We ran evGW0@PBEsol on NaPdO$_{6}$Br [#149] and found that its calculated smallest direct gap is 3.395 eV.
We ran HSE06 on ordered Ga$_{0.5}$Al$_{0.5}$N [#8] and found that its volume is 10.9 Å³/atom.